DFT results

Task: estimate the DFT-r2SCAN result for an O atom (bonded to 2 Ga and 1 Zn; 2.87 Å from the defect) at an O vacancy holding one H (charge -1; as H on metal; the missing O was bonded to 2 In and 1 Ga; nearest metals Ga at 1.6 Å, In at 2.3 Å, Ga at 3.3 Å, In at 3.6 Å and In at 3.7 Å) in InGaZnO4 in a low-density amorphous state at 4.75 g/cm³ (remark: not checked against measurements; a learned potential made the glass; metals trap two of the electrons, and in HSE06 such forms are almost never as stable as charge +1; without the cell's charged background, about 0.2 eV higher per unit of positive charge; with the core hole its sign may differ).
Answer: O 1s BE shift (initial state only) vs. mean O BE of the defect-free film -0.04 eV and initial-state O 1s core-level binding energy shift relative to the same atom in the defect-free structure -0.21 eV